Computed values

With r²SCAN, for the best-conducting or the mean polarisation, we obtain for Ru2CuAl3 (space group P-3m1) (remark: above a zero of ε1 at 1.34 eV that is too damped to count) a lowest plasmon resonance energy (max-conductivity or avg. polarization) of 20.96 eV.

Calculations on LaSc4Ag5 (space group P4/mmm, #123) with r2SCAN yield a V/N of 21.2 A^3/atom.